Compound, Space group, Functional, Magnetization M [Bohr magnetons per atom]
rhombohedral IrBi15Lu16O48, R3, r2SCAN, 0.0
rhombohedral VIn8Y7Te16, R-3m, HSEsol, 0.1